Simulation summary

[CCSD(T)//ωB97X-D3(BJ)] BCl3⁻ + AsH3 channel of dissociative attachment to BCl3(AsH3) in the gas phase (remark: not checked against measurements): thermodynamic energy threshold E_thr at 0 K = -0.57 eV
[CCSD(T)//ωB97X-D3(BJ)] ZnH⁺ + OH⁻ channel in the electron-impact ion-pair dissociation of gas-phase ZnH(OH) (remark: not checked against measurements): thermodynamic energy threshold E_thr at 0 K = 10.52 eV